DFT results

Calculations on the (11-20) surface of MgZnO2 in P3m1 (6.5 Å film) with PBEsol yield a surface energy of 1.22 J/m2.
With r2SCAN, we obtain for the (11-20) surface of ZrWC2 in P-6m2 (4.6 Å film) (remark: doubtful: it includes the strain energy of another functional's geometry) a surface energy of 2.65 J/m2.
Calculations on the (100) facet of Sb1 Te4 V1 in Pmn2₁ (5.4 Å thick film) with PBEsol yield a surface energy of 0.31 J/m2.
With PET-OMat-S (machine-learned potential), we obtain for the (100) facet of Pb2 Se2 Sn1 Te1 in Imm2 (8.7 Å thick film) a surface energy of 0.20 J/m2.
With PBEsol, we obtain for the (11-20) facet of ordered Hg₀.₂Zn₀.₈S in R3m (5.8 Å thick film) a surface energy of 0.46 J/m2.
With PET-OMat-S (machine-learned potential), we obtain for the (100) facet of Fe1 S1 Te1 in Pmn2₁ (9.0 Å thick film) a surface energy of 0.78 J/m2.
Calculations on the (110) surface of GeSiO4 in C2221 (15.2 Å film) with MACE-MPA-0 (machine-learned potential) yield a surface energy of 0.92 J/m2.
Calculations on the (11-20) facet of In2 P3 Tl1 in P3m1 (4.2 Å thick film) with PBE (remark: doubtful: it includes the strain energy of another functional's geometry) yield a surface energy of 0.45 J/m2.